| compound | case | functional | remark | result |
|---|---|---|---|---|
| reaction Mo((CH3)3CN)2(N(CH3)2)2* → Mo((CH3)3CN)(N(CH3)2)2* + (CH3)3CN* on Mo(110) precovered with 2.3 (CH3)3CN per nm² | 1.75 nm² cell | optB88-vdW//rev-vdW-DF2 | the same calculation in rev-vdW-DF2 missed its lab check on clean surfaces' barriers | reaction barrier measured from the adsorbed reactant 0.78 eV; transition-state energy relative to the gas-phase reactant -0.94 eV; ΔETS relative to the clean surface (gas-phase reference for both) 3.30 eV |
| dissociation of adsorbed NO into adsorbed N and O on Ru(10-15) | - | optB88-vdW//rev-vdW-DF2 | the same calculation in rev-vdW-DF2 missed its lab check | reaction barrier measured from the adsorbed reactant 0.03 eV |